With r2SCAN meta-GGA, we obtain for NaAg3ZrSe3S in R3m a bulk modulus B of 32 GPa.

With DFT (PBEsol), we obtain for ScPd5Zn4 in P4/mmm a bulk modulus B of 154 GPa.

With r2SCAN meta-GGA, we obtain for ordered In0.5Al0.5P0.25Sb0.5As0.25 in Cmm2 a bulk modulus B of 59 GPa.

Calculations on BaCoGa6 in P4/mmm with HSE06 hybrid DFT yield a bulk modulus B of 71 GPa.

With PET-OMat-S (machine-learned potential), we obtain for Ba2MgSn2 in C2/m a bulk modulus B of 29 GPa.

Calculations on NiPd2Cd4 in I4/mmm with PET-OMat-S (machine-learned potential) yield a bulk modulus B of 86 GPa.

Calculations on ordered In0.25Al0.75P0.5Sb0.25As0.25 in Cm with DFT (PBEsol) yield a bulk modulus B of 68 GPa.

Calculations on In2Au2Sn in P-3m1 with DFT (PBEsol) yield a bulk modulus B of 70 GPa.

With PET-OMAD-S (machine-learned potential), we obtain for La2AuSi2 in C2/m a bulk modulus B of 68 GPa.

With PET-MAD-S 1.6 (machine-learned potential), we obtain for SrPdRuGe2 in I-4m2 a bulk modulus B of 75 GPa.

Calculations on MnFe2CoPt2 in P4mm with MACE-MPA-0 (machine-learned potential) yield a bulk modulus B of 154 GPa.

Calculations on Pt4Au5 in I4/mmm with SevenNet-l3i5 (machine-learned potential) yield a bulk modulus B of 178 GPa.

With DFT (PBEsol), we obtain for ordered Cd0.5Zn0.5S in I-42d a bulk modulus B of 70 GPa.

Calculations on Mn2Fe4Co in R3m with MEAM (force field) yield a bulk modulus B of 169 GPa.

With PET-OMAD-S (machine-learned potential), we obtain for ZnSnAsSb in Cc a bulk modulus B of 50 GPa.

Calculations on MgOsO4 in P2/c with MACE-MPA-0 (machine-learned potential) yield a bulk modulus B of 114 GPa.

Calculations on YLuGe2O7 in C2 with r2SCAN meta-GGA yield a bulk modulus B of 130 GPa.

Calculations on V8Mo3 in C2/m with PET-MAD-S 1.6 (machine-learned potential) yield a bulk modulus B of 165 GPa.

With DFT (PBEsol), we obtain for MoIr3Al2 in P4/mmm a bulk modulus B of 276 GPa.

Calculations on Ru2CoCuAl4 in P4mm with PET-OMat-S (machine-learned potential) yield a bulk modulus B of 161 GPa.

With PET-OMat-S (machine-learned potential), we obtain for Au3Zn5Cu3 in Cm a bulk modulus B of 113 GPa.

Calculations on Fe6Pd8CoNi in Cmmm with EAM (force field) yield a bulk modulus B of 177 GPa.

With DFT (PBEsol), we obtain for Pb2CdSe2Te in P-3m1 a bulk modulus B of 56 GPa.

Calculations on RuPd7Pt in Imm2 with PET-OMat-S (machine-learned potential) yield a bulk modulus B of 165 GPa.